- CsMgAuSe2 (P2/c): SevenNet-l3i5 (machine-learned potential) modulus of rigidity (Hill average) 5.33 GPa, VRH Young's modulus 14.45 GPa, Poisson's ratio from the Hill-averaged bulk and shear moduli 0.355, longitudinal wave speed cL in a polycrystal 2.099 km/s, polycrystalline transverse sound velocity 0.994 km/s, Debye temperature (elastic) 105.4 K